Simulation summary

V2O3F3 (space group P1); r2SCAN+U; density-of-states mass of conduction electrons 7.8 m_e; effective density of states for electrons at T = 300 K 5.4e+20 cm^-3; energy difference from the first conduction band to the next with the same spin 0.05 eV; energy offset to the CBM of the other spin channel 0.14 eV; effective hole mass 14 m_e; hole DOS mass m_dh 12 m_e
Mg₄RhBi (space group C2/c, monoclinic); r2SCAN; V_zz at the Rh nucleus -17.0 ×10²¹ V/m²; EFG asymmetry (Rh) 0.13; V_zz at the Bi nucleus 7.61 ×10²¹ V/m²; EFG asymmetry (Bi) 0.35; Bi quadrupolar coupling magnitude 77.7 MHz; highest-frequency Bi NQR line 12.8 MHz